First-principles data

monoclinic C$_7$H$_5$P (Pc)
functional: HSE06+BSE
excitation energy of the lowest-lying bright excitonic state: 2.822 eV